Simulation summary

compound  space group  case  theory  result
InGaO3 (indium gallium oxide)  Cm, monoclinic  ε_biax = +1.5% in the (100) plane  DFT (PBE)  longest Ga bond length in the first coordination shell 2.147 Å; out-of-plane strain normal to (100) -2.368 %
Cu2GaAlO4 (copper gallium aluminum oxide)  Pnnm, orthorhombic  -  DFT (PBEsol)  longest Ga bond length in the first coordination shell 1.994 Å
Sc2InGaO6 (scandium indium gallium oxide)  Cm, monoclinic  ε_biax = -1.2% in the (001) plane  DFT (PBEsol)  longest Ga bond length in the first coordination shell 2.297 Å; out-of-plane strain normal to (001) 1.205 %
ScGaO3  C2/m  -2.4% biaxial strain in the (010) plane  DFT (PBE)  longest Ga bond length in the first coordination shell 1.883 Å; out-of-plane strain normal to (010) 1.545 %
InGa2As3 (indium gallium arsenide)  Imm2, orthorhombic  at a pressure of 2 GPa  DFT (PBEsol)  longest Ga bond length in the first coordination shell 2.445 Å; relative volume change -2.898 %
Ga3ScO6  Cm  -2.4% biaxial strain in the (001) plane  DFT (PBEsol)  longest Ga bond length in the first coordination shell 2.065 Å; out-of-plane strain normal to (001) 1.736 %
GaAl7P8 (gallium aluminum phosphide)  Pm, monoclinic  uniaxial strain ε = -2% along [010]  r2SCAN meta-GGA  longest Ga bond length in the first coordination shell 2.373 Å; average transverse strain 0.473 %
GaAl3O6 (gallium aluminum oxide)  Cm, monoclinic  ε_biax = -1% in the (100) plane  DFT (PBE)  longest Ga bond length in the first coordination shell 2.069 Å; out-of-plane strain normal to (100) 1.113 %
Zr-Ga-Bi compound Zr2GaBi  Amm2, orthorhombic  -  DFT (PBEsol)  longest Ga bond length in the first coordination shell 2.859 Å
Al3Ga3N5As  Cm, monoclinic  ε_biax = -1% in the (010) plane  DFT (PBE)  longest Ga bond length in the first coordination shell 2.044 Å; out-of-plane strain normal to (010) 0.776 %
Ga3P2N  Cmc2_1, orthorhombic  -  DFT (PBEsol)  longest Ga bond length in the first coordination shell 1.999 Å
LaPdGa2  Cmmm  -3% uniaxial strain along [001]  DFT (PBE)  longest Ga bond length in the first coordination shell 2.633 Å; average transverse strain 0.979 %
GaAlSb2 (gallium aluminum antimonide)  Pm, monoclinic  uniaxial strain ε = +1.6% along [010]  DFT (PBEsol)  longest Ga bond length in the first coordination shell 2.673 Å; average transverse strain -0.410 %
Na-Ga compound Na9Ga4  Cmcm, orthorhombic  ε_biax = -3% in the (001) plane  r2SCAN meta-GGA  longest Ga bond length in the first coordination shell 2.484 Å; out-of-plane strain normal to (001) 0.946 %
InGa3Se4 (indium gallium selenide)  Cm, monoclinic  ε_biax = -0.8% in the (100) plane  r2SCAN+D3(BJ)  longest Ga bond length in the first coordination shell 2.575 Å; out-of-plane strain normal to (100) 0.541 %
Ga3V3N8 (gallium vanadium nitride)  Pm, monoclinic  uniaxial strain ε = -1.5% along [001]  DFT (PBEsol)  longest Ga bond length in the first coordination shell 1.993 Å; average transverse strain 0.385 %